DFT results

[r2SCAN on r2SCAN+rVV10 geometries] clean Ge(100)-p(2×2) surface with asymmetric dimers, surface Ge atom (bonded to 3 Ge, and to N of the adsorbate; 0.4 Å below the adsorbate-free surface's top heavy atom) beside the adsorbed product of the step Ta(NMe2)5 → Ta(NMe2)4* + NMe2*, adsorbed at a surface density of 0.78 × 10¹⁴ per cm² (remark: the product may have lower forms): net Bader charge of the germanium atom in the ground state = 0.50 e, net Bader charge of the core-ionized germanium atom, core-hole charge included = 0.28 e